r²SCAN predicts that GaScO in I4/mmm has an enthalpy of formation of -2.1 eV per atom.

r²SCAN+U predicts that Mo3LaBa3O12 in P-1 has an enthalpy of formation of -2.8 eV per atom.

r²SCAN predicts that ScTa3 in P4/nmm has an enthalpy of formation of 0.0 eV per atom.

SCAN predicts that K3BAs2 in P42/mnm has an enthalpy of formation of -0.4 eV per atom.

r²SCAN predicts that MnNaK2H6 in P-3m1 has an enthalpy of formation of -0.2 eV per atom.

r²SCAN+U+rVV10 gives LaFeSnO5 in C2/m an enthalpy of formation of -2.5 eV per atom.

r²SCAN gives MnAu in P4/mmm an enthalpy of formation of -0.3 eV per atom.

r²SCAN+rVV10 gives HfMg2As in P-3m1 an enthalpy of formation of -0.3 eV per atom.